First-principles data

- amorphous indium gallium zinc oxide with an atomic ratio of In:Ga:Zn = 3:1:2, Ga atom (neighbours O at 1.83, 1.85 and 1.86 Å; H at 1.60 Å; nearest metal Ga at 3.10 Å; 1.6 Å from the defect) at an O vacancy holding one H (charge +1; as H on metal; the missing O was bonded to 2 In and 1 Ga; nearest metals Ga at 1.8 Å, In at 2.2 Å, In at 2.4 Å, Ga at 3.4 Å and Zn at 3.5 Å): r2SCAN (remark: not checked against measurements; a learned potential made the glass; without the cell's charged background, about 0.2 eV higher per unit of positive charge; with the core hole its sign may differ) initial-state chemical shift of the Ga 1s binding energy from its mean in the defect-free film 0.63 eV, initial-state Ga 1s core-level shift (CLS) from the same atom's binding energy in the pristine structure 0.55 eV
- amorphous indium gallium zinc oxide with an atomic ratio of In:Ga:Zn = 1:2:1, Ga atom (bonded to 4 O; 3.03 Å from the defect) at interstitial H (charge -1; as H on metal; nearest metals Zn at 1.8 Å, In at 1.9 Å, Zn at 2.8 Å, Ga at 3.0 Å and Zn at 3.2 Å): r2SCAN (remark: not checked against measurements; a learned potential made the glass; usually not the lowest form at this charge; includes a lasting rearrangement of the glass; without the cell's charged background, about 0.2 eV higher per unit of positive charge; with the core hole its sign may differ) initial-state chemical shift of the Ga 1s binding energy from its mean in the defect-free film 0.28 eV, initial-state Ga 1s core-level shift (CLS) from the same atom's binding energy in the pristine structure 0.09 eV
- amorphous InGaZnO4 of low density (5.53 g/cm³), Ga atom (bonded to 4 O; 3.61 Å from the defect) at an O vacancy holding one H (charge -1; as H on metal; the missing O was bonded to 3 In and 1 Zn; nearest metals In at 1.7 Å, Zn at 2.0 Å, In at 2.5 Å, In at 2.7 Å and In at 2.8 Å): r2SCAN (remark: not checked against measurements; a learned potential made the glass; it may ionize in a larger cell; metals trap two of the electrons, and in HSE06 such forms are almost never as stable as charge +1; without the cell's charged background, about 0.2 eV higher per unit of positive charge; with the core hole its sign may differ) initial-state chemical shift of the Ga 1s binding energy from its mean in the defect-free film 0.23 eV, initial-state Ga 1s core-level shift (CLS) from the same atom's binding energy in the pristine structure -0.02 eV
- amorphous In-Ga oxide (In:Ga = 1:2), Ga atom (bonded to 4 O; 3.65 Å from the defect) at an O vacancy (charge +2; the missing O was bonded to 1 In and 2 Ga; nearest metals Ga at 1.7 Å, Ga at 1.9 Å, In at 2.2 Å, In at 3.2 Å and Ga at 3.5 Å): r2SCAN (remark: not checked against measurements; a learned potential made the glass; without the cell's charged background, about 0.2 eV higher per unit of positive charge; with the core hole its sign may differ) initial-state chemical shift of the Ga 1s binding energy from its mean in the defect-free film 0.29 eV, initial-state Ga 1s core-level shift (CLS) from the same atom's binding energy in the pristine structure 0.03 eV
- amorphous In-Ga-Zn oxide (In:Ga:Zn = 1:4:1), Ga atom (bonded to 4 O; 2.86 Å from the defect) at an O vacancy holding one H (charge +1; as H on metal; the missing O was bonded to 1 In and 2 Ga; nearest metals Ga at 1.9 Å, In at 2.5 Å, Ga at 2.9 Å, Ga at 2.9 Å and Ga at 3.3 Å): r2SCAN (remark: not checked against measurements; a learned potential made the glass; without the cell's charged background, about 0.2 eV higher per unit of positive charge; with the core hole its sign may differ) initial-state chemical shift of the Ga 1s binding energy from its mean in the defect-free film 1.02 eV, initial-state Ga 1s core-level shift (CLS) from the same atom's binding energy in the pristine structure 0.82 eV
- amorphous In-Ga-Zn oxide (In:Ga:Zn = 2:1:1), Ga atom (bonded to 4 O; 2.91 Å from the defect) at an O vacancy (charge 0; the missing O was bonded to 1 In, 1 Ga and 1 Zn; nearest metals Zn at 1.5 Å, Ga at 1.7 Å, In at 2.1 Å, Ga at 2.9 Å and Zn at 3.5 Å): r2SCAN (remark: not checked against measurements; a learned potential made the glass; with the core hole its sign may differ) initial-state chemical shift of the Ga 1s binding energy from its mean in the defect-free film 0.25 eV, initial-state Ga 1s core-level shift (CLS) from the same atom's binding energy in the pristine structure -0.16 eV
- amorphous oxide of In and Ga in the atomic ratio 1:5, Ga atom (neighbours O at 1.88, 1.90, 1.98 and 2.01 Å; H at 1.67 Å; nearest metal Ga at 2.95 Å; 1.67 Å from the defect) at an O vacancy holding one H (charge -1; as H on metal; the missing O was bonded to 1 In and 3 Ga; nearest metals Ga at 1.5 Å, Ga at 2.1 Å, Ga at 2.1 Å, In at 2.3 Å and In at 3.5 Å): r2SCAN (remark: not checked against measurements; a learned potential made the glass; metals trap two of the electrons, and in HSE06 such forms are almost never as stable as charge +1; without the cell's charged background, about 0.2 eV higher per unit of positive charge; with the core hole its sign may differ) initial-state chemical shift of the Ga 1s binding energy from its mean in the defect-free film -0.07 eV, initial-state Ga 1s core-level shift (CLS) from the same atom's binding energy in the pristine structure -0.20 eV
- amorphous In-Ga-Zn oxide (In:Ga:Zn = 4:1:1), Ga atom (bonded to 4 O; to 5 O without the defect; 2.18 Å from the defect) at an O vacancy holding one H (charge +1; as H on metal; the missing O was bonded to 3 In and 1 Ga; nearest metals In at 2.1 Å, Ga at 2.2 Å, In at 2.3 Å, In at 2.7 Å and Zn at 3.0 Å): r2SCAN (remark: not checked against measurements; a learned potential made the glass; without the cell's charged background, about 0.2 eV higher per unit of positive charge; with the core hole its sign may differ) initial-state chemical shift of the Ga 1s binding energy from its mean in the defect-free film 0.42 eV, initial-state Ga 1s core-level shift (CLS) from the same atom's binding energy in the pristine structure 0.43 eV
- amorphous In-Ga-Zn oxide (In:Ga:Zn = 1:3:2), Ga atom (bonded to 4 O; 3.26 Å from the defect) at an O vacancy (charge 0; the missing O was bonded to 3 Ga; nearest metals Ga at 1.4 Å, Ga at 1.6 Å, Ga at 3.3 Å, Zn at 3.3 Å and Zn at 3.3 Å): r2SCAN (remark: not checked against measurements; a learned potential made the glass; with the core hole its sign may differ) initial-state chemical shift of the Ga 1s binding energy from its mean in the defect-free film -0.11 eV, initial-state Ga 1s core-level shift (CLS) from the same atom's binding energy in the pristine structure -0.17 eV
- amorphous oxide of Ga and Zn in the atomic ratio 5:1, Ga atom (bonded to 4 O; 3.81 Å from the defect) at interstitial H (charge -1; as H on metal; nearest metals Zn at 1.7 Å, Ga at 1.7 Å, Zn at 3.1 Å, Ga at 3.2 Å and Zn at 3.2 Å): r2SCAN (remark: not checked against measurements; a learned potential made the glass; usually not the lowest form at this charge; includes a lasting rearrangement of the glass; without the cell's charged background, about 0.2 eV higher per unit of positive charge; with the core hole its sign may differ) initial-state chemical shift of the Ga 1s binding energy from its mean in the defect-free film 0.14 eV, initial-state Ga 1s core-level shift (CLS) from the same atom's binding energy in the pristine structure -0.01 eV
- amorphous oxide of Ga and Zn in the atomic ratio 1:1, Ga atom (bonded to 4 O; 2.54 Å from the defect) at interstitial H (charge +1; as a hydroxyl; nearest metals Ga at 2.4 Å, Ga at 2.5 Å, Ga at 2.5 Å, Zn at 2.6 Å and Zn at 2.7 Å): r2SCAN (remark: not checked against measurements; a learned potential made the glass; without the cell's charged background, about 0.2 eV higher per unit of positive charge; with the core hole its sign may differ) initial-state chemical shift of the Ga 1s binding energy from its mean in the defect-free film 0.43 eV, initial-state Ga 1s core-level shift (CLS) from the same atom's binding energy in the pristine structure 0.42 eV
- amorphous indium gallium zinc oxide with an atomic ratio of In:Ga:Zn = 1:1:4, Ga atom (bonded to 4 O; 3.43 Å from the defect) at interstitial H (charge -1; as H on metal; nearest metals Zn at 1.6 Å, Zn at 1.8 Å, In at 2.9 Å, Zn at 3.0 Å and In at 3.3 Å): r2SCAN (remark: not checked against measurements; a learned potential made the glass; usually not the lowest form at this charge; without the cell's charged background, about 0.2 eV higher per unit of positive charge; with the core hole its sign may differ) initial-state chemical shift of the Ga 1s binding energy from its mean in the defect-free film -0.14 eV, initial-state Ga 1s core-level shift (CLS) from the same atom's binding energy in the pristine structure -0.34 eV
- amorphous In-Ga-Zn oxide (In:Ga:Zn = 4:2:3), Ga atom (bonded to 4 O; 3.96 Å from the defect) at interstitial H (charge +1; as a hydroxyl; nearest metals Zn at 2.5 Å, Zn at 2.7 Å, Zn at 2.8 Å, In at 2.9 Å and Ga at 3.6 Å): r2SCAN (remark: not checked against measurements; a learned potential made the glass; without the cell's charged background, about 0.2 eV higher per unit of positive charge; with the core hole its sign may differ) initial-state chemical shift of the Ga 1s binding energy from its mean in the defect-free film 0.26 eV, initial-state Ga 1s core-level shift (CLS) from the same atom's binding energy in the pristine structure -0.04 eV
- amorphous oxide of In and Ga in the atomic ratio 1:1, Ga atom (bonded to 4 O; to 5 O without the defect; 2.48 Å from the defect) at interstitial H (charge -1; as a hydroxyl; nearest metals Ga at 2.4 Å, Ga at 2.5 Å, In at 2.7 Å, In at 2.7 Å and Ga at 2.7 Å): r2SCAN (remark: not checked against measurements; a learned potential made the glass; metals trap two of the electrons, and in HSE06 such forms are almost never as stable as charge +1; includes a lasting rearrangement of the glass; without the cell's charged background, about 0.2 eV higher per unit of positive charge; with the core hole its sign may differ) initial-state chemical shift of the Ga 1s binding energy from its mean in the defect-free film 0.16 eV, initial-state Ga 1s core-level shift (CLS) from the same atom's binding energy in the pristine structure 0.00 eV
- amorphous indium gallium zinc oxide with an atomic ratio of In:Ga:Zn = 3:1:1, Ga atom (bonded to 4 O; to 5 O without the defect; 2.51 Å from the defect) at an O vacancy (charge +2; the missing O was bonded to 2 In, 1 Ga and 1 Zn; nearest metals Zn at 2.1 Å, In at 2.4 Å, Ga at 2.5 Å, In at 2.7 Å and Zn at 3.3 Å): r2SCAN (remark: not checked against measurements; a learned potential made the glass; includes a lasting rearrangement of the glass; without the cell's charged background, about 0.2 eV higher per unit of positive charge; with the core hole its sign may differ) initial-state chemical shift of the Ga 1s binding energy from its mean in the defect-free film 0.33 eV, initial-state Ga 1s core-level shift (CLS) from the same atom's binding energy in the pristine structure 0.31 eV
- Ga2O3 in the amorphous phase, Ga atom (with a share of the trapped electrons; neighbours O at 1.89, 1.89 and 1.92 Å; nearest metal Ga at 2.44 Å; 2.37 Å from the defect) at interstitial H (charge -1; as a hydroxyl; nearest metals Ga at 2.4 Å, Ga at 2.5 Å, Ga at 2.5 Å, Ga at 2.6 Å and Ga at 2.7 Å): r2SCAN (remark: not checked against measurements; a learned potential made the glass; metals trap two of the electrons, and in HSE06 such forms are almost never as stable as charge +1; includes a lasting rearrangement of the glass; without the cell's charged background, about 0.2 eV higher per unit of positive charge; with the core hole its sign may differ) initial-state chemical shift of the Ga 1s binding energy from its mean in the defect-free film 0.01 eV, initial-state Ga 1s core-level shift (CLS) from the same atom's binding energy in the pristine structure -0.18 eV
- amorphous indium gallium zinc oxide with an atomic ratio of In:Ga:Zn = 2:3:1, Ga atom (bonded to 5 O; 3.05 Å from the defect) at interstitial H (charge +1; as a hydroxyl; nearest metals Ga at 2.4 Å, Ga at 2.7 Å, In at 2.7 Å, Zn at 2.8 Å and Ga at 2.9 Å): r2SCAN (remark: not checked against measurements; a learned potential made the glass; without the cell's charged background, about 0.2 eV higher per unit of positive charge; with the core hole its sign may differ) initial-state chemical shift of the Ga 1s binding energy from its mean in the defect-free film 0.04 eV, initial-state Ga 1s core-level shift (CLS) from the same atom's binding energy in the pristine structure 0.10 eV
- amorphous indium gallium zinc oxide with an atomic ratio of In:Ga:Zn = 10:1:1, Ga atom (bonded to 4 O; 2.62 Å from the defect) at interstitial H (charge +1; as a hydroxyl; nearest metals Zn at 2.4 Å, In at 2.6 Å, Ga at 2.6 Å, In at 2.7 Å and In at 2.8 Å): r2SCAN (remark: not checked against measurements; a learned potential made the glass; without the cell's charged background, about 0.2 eV higher per unit of positive charge; with the core hole its sign may differ) initial-state chemical shift of the Ga 1s binding energy from its mean in the defect-free film 0.05 eV, initial-state Ga 1s core-level shift (CLS) from the same atom's binding energy in the pristine structure 0.17 eV
- amorphous In-Ga-Zn oxide (In:Ga:Zn = 2:2:1), Ga atom (bonded to 4 O; 3.58 Å from the defect) at interstitial H (charge +1; as a hydroxyl; nearest metals Ga at 2.4 Å, In at 2.5 Å, Ga at 2.5 Å, Zn at 2.6 Å and Ga at 2.9 Å): r2SCAN (remark: not checked against measurements; a learned potential made the glass; without the cell's charged background, about 0.2 eV higher per unit of positive charge; with the core hole its sign may differ) initial-state chemical shift of the Ga 1s binding energy from its mean in the defect-free film 0.33 eV, initial-state Ga 1s core-level shift (CLS) from the same atom's binding energy in the pristine structure 0.20 eV
- amorphous oxide of Ga and Zn in the atomic ratio 2:1, Ga atom (bonded to 4 O; 3.65 Å from the defect) at an O vacancy (charge 0; the missing O was bonded to 2 Ga and 1 Zn; nearest metals Ga at 1.5 Å, Ga at 1.7 Å, Zn at 2.2 Å, Ga at 3.2 Å and Ga at 3.3 Å): r2SCAN (remark: not checked against measurements; a learned potential made the glass; with the core hole its sign may differ) initial-state chemical shift of the Ga 1s binding energy from its mean in the defect-free film -0.52 eV, initial-state Ga 1s core-level shift (CLS) from the same atom's binding energy in the pristine structure -0.06 eV